* MgCu8Sn3 [P3m1, No. 156]: r²SCAN worst-axis resistivity scaling figure of merit ρ0 × λ 16.1 ×10⁻¹⁶ Ω m²
* laurionite-type barium hydroxide iodide: r2SCAN+rVV10 elastic tensor component C44 11.9 GPa, elastic tensor component C55 11.8 GPa, elastic tensor component C66 11.0 GPa
* In2Sn2Te5 [C2/m, No. 12]: r2SCAN+rVV10 elastic tensor component C46 -1.8 GPa
* Cs2LiScSb2 [Ibam, No. 72]: r2SCAN+rVV10 E(VB) − E(VB−1) 0.62 eV
* Sr2Rh3PtAs4 [P-4m2, No. 115]: r²SCAN R at λ = 450 nm 39 %, R at λ = 550 nm 46 %, R at λ = 633 nm 49 %, R at λ = 650 nm 51 %
* C2S7Cl6 [P-1, No. 2]: r2SCAN+rVV10 C 2p orbital occupancy per atom 2.8, S 3p orbital occupancy per atom 4.1, occupied S 3p band centre relative to the VBM -3.07 eV, Cl 3p orbital occupancy per atom 5.0, occupied Cl 3p band centre relative to the VBM -3.14 eV
* Ni4Pt5 [I4/mmm]: r²SCAN mean Bader atomic volume of nickel 10.1 Å^3, mean Bader atomic volume of platinum 16.1 Å^3
* BaMg6Si2 [P4/mmm, No. 123]: r²SCAN mean Bader atomic volume of barium 27.1 Å^3, mean Bader atomic volume of magnesium 17.4 Å^3, mean Bader atomic volume of silicon 39.7 Å^3
* Sc2ZrSb3 [I4/mmm, No. 139]: r2SCAN+rVV10 (remark: metallic, and in good metals electrons carry most of the heat) Pugh ratio (K/G) 1.77, compressional wave velocity 4.86 km/s, transverse elastic wave velocity vt 2.75 km/s, average elastic wave velocity vm 3.06 km/s, T_Debye 312 K, minimum lattice thermal conductivity κ_min 0.68 W/m-K
* K2PtTeSe [Imm2, No. 44]: r2SCAN+rVV10 average K Bader charge 0.79 e, average Pt Bader charge -0.36 e, average Te Bader charge -0.48 e, average Se Bader charge -0.74 e
* Pd2PtAu2 [R-3m, No. 166]: r²SCAN worst-axis resistivity scaling figure of merit ρ0 × λ 17.2 ×10⁻¹⁶ Ω m²
* LaScO2Se [Cmcm]: r²SCAN formation energy relative to the convex hull 95 meV atom⁻¹, cohesive energy of the solid 6.51 eV/atom, crystal density 5.41 g/cm³
* Rh3In2Sn [P-3m1]: r²SCAN Im ε_inter at ħω = 0.5 eV 25, Im ε_inter at ħω = 0.75 eV 19, Im ε_inter at ħω = 1 eV 15, Im ε_inter at ħω = 1.25 eV 12, Im ε_inter at ħω = 1.5 eV 11, Im ε_inter at ħω = 2 eV 15
* Mn4Co8GeSi3 [R-3m, No. 166]: r²SCAN Ge 4p orbital occupancy per atom 3.3, centre of gravity of the occupied Ge 4p states with respect to the Fermi energy -4.76 eV, Si 3p orbital occupancy per atom 3.2, centre of gravity of the occupied Si 3p states with respect to the Fermi energy -4.74 eV
* Ca2Al [I4/mmm, No. 139]: r²SCAN magnitude of CQ(Al) 2.91 MHz, Al NQR frequency ν_NQR (highest line) 0.873 MHz
* RuGa2 [Fddd, No. 70]: r2SCAN + SOC energy separation of the spin-split valence bands 0.00 meV, spin-splitting parameter α of the valence band 0.00 eV Å, conduction-band spin splitting 0.00 meV, CB spin-splitting coefficient α 0.00 eV Å